cubic barium uranium vanadium oxide (Ba2UVO6) (Fm-3m) by r²SCAN+U (remark: the magnetic order is undecided) -> largest atomic magnetic moment 1.51 μB, magnetization 0.24 T, energy gain of the FM state over the most stable alternative spin configuration 0.0 meV per magnetic atom
trigonal manganese niobium bromide (MnNbBr6) (P-31m) by r²SCAN+U (remark: the magnetic order is undecided) -> largest atomic magnetic moment 4.50 μB, magnetization 0.18 T, energy gain of the FM state over the most stable alternative spin configuration 0.2 meV per magnetic atom
hexagonal NpPd2Cd3 intermetallic (P6/mmm) by PBE -> largest atomic magnetic moment 4.04 μB, magnetization 0.44 T, magnitude of the spin polarisation of the Fermi-level density of states 41 %, energy gain of the FM state over the most stable alternative spin configuration 28 meV per magnetic atom
orthorhombic barium copper palladium oxide (Ba2CuPdO4) (Amm2) by r2SCAN -> largest atomic magnetic moment 0.49 μB, magnetization 0.00 T, energy gain of the FM state over the most stable alternative spin configuration -82 meV per magnetic atom
tetragonal Co5B2P (I4/mcm) by PBE -> largest atomic magnetic moment 0.73 μB, magnetization 0.00 T, magnitude of the spin polarisation of the Fermi-level density of states 0.0 %, energy gain of the FM state over the most stable alternative spin configuration -2 meV per magnetic atom
orthorhombic potassium copper fluoride (KCuF4) (Cmcm) by r2SCAN -> largest atomic magnetic moment 1.09 μB, magnetization 0.00 T, energy gain of the FM state over the most stable alternative spin configuration -290 meV per magnetic atom
GdRhC6 (P-3m1) by r2SCAN (remark: the magnetic order is undecided) -> largest atomic magnetic moment 7.03 μB, magnetization 0.83 T, magnitude of the spin polarisation of the Fermi-level density of states 26 %
CuTiF4 (P21/c) by r²SCAN+rVV10 (remark: the magnetic order is undecided) -> largest atomic magnetic moment 0.71 μB, magnetization 0.16 T, energy gain of the FM state over the most stable alternative spin configuration 0.0 meV per magnetic atom
infinite-layer CaFeO2 (P4/mmm) by r²SCAN+U -> largest atomic magnetic moment 3.35 μB, magnetization 0.00 T, energy gain of the FM state over the most stable alternative spin configuration -150.1 meV per magnetic atom
tetragonal potassium iron oxide (K13Fe4O17) (I-4) by r²SCAN+U -> largest atomic magnetic moment 2.33 μB, magnetization 0.00 T, energy gain of the FM state over the most stable alternative spin configuration -2 meV per magnetic atom
tetragonal rubidium sodium nickel fluoride (RbNaNi2F6) (P4/mmm) by r²SCAN+rVV10 -> largest atomic magnetic moment 1.66 μB, magnetization 0.00 T, energy gain of the FM state over the most stable alternative spin configuration -120 meV per magnetic atom
Gd2O2Te (I4/mmm) by r2SCAN -> largest atomic magnetic moment 6.85 μB, magnetization 0.00 T, energy gain of the FM state over the most stable alternative spin configuration -6 meV per magnetic atom
triclinic aluminum chromium fluoride (AlCrF5) (P-1) by r²SCAN+U -> largest atomic magnetic moment 2.94 μB, magnetization 0.00 T
tetragonal manganese nickel aluminum hydride (MnNi6AlH) (P4mm) by r2SCAN (remark: the magnetic order is undecided) -> largest atomic magnetic moment 3.65 μB, magnetization 0.72 T, magnitude of the spin polarisation of the Fermi-level density of states 19 %, energy gain of the FM state over the most stable alternative spin configuration 0.0 meV per magnetic atom
Mn2Hg15O3 (C2/m) by r2SCAN -> largest atomic magnetic moment 3.43 μB, magnetization 0.00 T, magnitude of the spin polarisation of the Fermi-level density of states 0.0 %, energy gain of the FM state over the most stable alternative spin configuration -25 meV per magnetic atom
monoclinic cesium iron selenide (Cs3FeSe3) (C2/m) by r²SCAN+rVV10 -> largest atomic magnetic moment 3.56 μB, magnetization 0.00 T, energy gain of the FM state over the most stable alternative spin configuration -152 meV per magnetic atom
K2MnCl4 (I-42m) by r²SCAN+U -> largest atomic magnetic moment 4.35 μB, magnetization 0.20 T, energy gain of the FM state over the most stable alternative spin configuration 0.0 meV per magnetic atom
rhombohedral CaCoNi2 intermetallic (R-3m) by r2SCAN -> largest atomic magnetic moment 1.99 μB, magnetization 0.52 T, magnitude of the spin polarisation of the Fermi-level density of states 67 %, energy gain of the FM state over the most stable alternative spin configuration 23 meV per magnetic atom
tetragonal chromium titanium oxide (CrTiO4) (I41md) by r2SCAN -> largest atomic magnetic moment 1.78 μB, magnetization 0.39 T, magnitude of the spin polarisation of the Fermi-level density of states 100 %, energy gain of the FM state over the most stable alternative spin configuration 18 meV per magnetic atom
spinel CoCr2O4 (Fd-3m) by r2SCAN -> largest atomic magnetic moment 2.42 μB, magnetization 0.49 T, energy gain of the FM state over the most stable alternative spin configuration -83 meV per magnetic atom; vs experimental value: saturation moment per atom = 0.0257 μB (spinel, 4 K)
CrNb3Se6 (P6322) by PBE -> largest atomic magnetic moment 2.83 μB, magnetization 0.17 T, magnitude of the spin polarisation of the Fermi-level density of states 90 %, energy gain of the FM state over the most stable alternative spin configuration 22 meV per magnetic atom
LiCr2O4 (Fd-3m) by r2SCAN -> largest atomic magnetic moment 2.13 μB, magnetization 0.85 T, magnitude of the spin polarisation of the Fermi-level density of states 100 %
orthorhombic lithium osmium oxide (Li3OsO4) (Fdd2) by r2SCAN -> largest atomic magnetic moment 1.13 μB, magnetization 0.00 T, energy gain of the FM state over the most stable alternative spin configuration -143 meV per magnetic atom
Li2Fe3RuO8 (P4332) by r²SCAN+U (remark: the magnetic order is undecided) -> largest atomic magnetic moment 3.95 μB, magnetization 0.93 T, energy gain of the FM state over the most stable alternative spin configuration -58 meV per magnetic atom